Simulation summary

| Crystal | Space group | Case | experiment | Theory | Remark | Result |
|---|---|---|---|---|---|---|
| CdBeO2 | I-42d | (103) surface | - | r²SCAN | - | surface energy γ 1.23 J/m² |
| KSb2Se4 | P-1 | - | - | r²SCAN | - | reaction energy ΔE_rxn for decomposition releasing Se(s) -0.01 eV per Se atom; first-step mass loss due to Se release 6.6 % |
| MnCoAl₅ | P4/mmm, No. 123 | - | - | PBEsol | - | ΔH_f -0.23 eV atom⁻¹ |
| YRhGa | Pnma, No. 62 | - | - | PBEsol | - | cell volume per atom 18.4 Å³ per atom |
| LaCoGe₂ | Cmcm, No. 63 | - | - | r²SCAN | - | magnetization M 0.00 μB per atom |
| K₃B₆O₁₀Br | R3m, No. 160 | - | - | r2SCAN+rVV10 | - | ΔH_f -2.57 eV atom⁻¹ |
| FePd₄Pt₅ | Cmmm, No. 65 | - | - | PBEsol+DMFT at 600 K with a fixed double counting, paramagnetic | - | gap in the paramagnetic DMFT spectral function 0.0 eV; maximum root-mean-square z component of the instantaneous local moment in DMFT 3.10 μ_B; long-lived local magnetic moment (DMFT) 2.97 μ_B |
| AgCu₂SbS₄ | I4̄2m, No. 121 | - | - | HSE06 | - | calculated lowest direct bandgap 0.71 eV |
| clinopyroxene MgGeO3 | C2/c | - | MgGeO3 (ilmenite, R-3): density = 4.97 g/cm³ | r²SCAN | - | theoretical density 4.43 g/cm3; decomposition energy (negative if stable) -8 meV/atom; atomisation energy per atom 5.17 eV atom⁻¹ |
| half-Heusler YNiBi | - | - | - | r²SCAN | - | relative total energy ΔE of the ZrBeSi-type polymorph 176 meV/atom |
| Ca₄PdCu₃ | Pmm2, No. 25 | - | - | derived from VASP (r2SCAN) and from the RPA on formation and cohesion (on r2SCAN's orbitals) | - | RPA–DFT formation energy discrepancy 0.009 eV atom⁻¹ |
| FeCo₃Ge | R3m, No. 160 | - | - | r²SCAN | - | highest magnetic moment on any atom 2.92 μ_B; μ_0M 1.55 T; abs((N_↑ − N_↓)/(N_↑ + N_↓)) at E_F 41 %; energy gain of the FM state over the most stable alternative spin configuration 117 meV per magnetic atom |
| Sc₃InS₆ | I4₁/amd, No. 141 | light: lamp, lifetime: 1, gap: HSE06, bands: semilocal | - | AMSET (on r2SCAN's bands) | - | electron drift mobility in the PV cell 91.8 cm2/V·s; hole mobility in the cell 10.0 cm2/V·s |
| TiPd₃Pt₄ | I4/mmm, No. 139 | - | - | r²SCAN | - | ΔH_f -0.49 eV atom⁻¹ |
| LaB3O6 | C2/c | - | - | r²SCAN | - | B_0 128 GPa |
| CaFeC | P4/nmm, No. 129 | - | - | r2SCAN+rVV10 | the magnetic order is undecided | highest magnetic moment on any atom 1.11 μ_B; μ_0M 0.00 T; abs((N_↑ − N_↓)/(N_↑ + N_↓)) at E_F 0.00 %; energy gain of the FM state over the most stable alternative spin configuration -2 meV per magnetic atom |